Calculated properties

Formula  Theory  Remark  eWF [eV]
Mg3Be on amorphous Al2O3  r²SCAN  a learned potential made the glass; this method failed a lab check: effective work function on HfO₂  3.46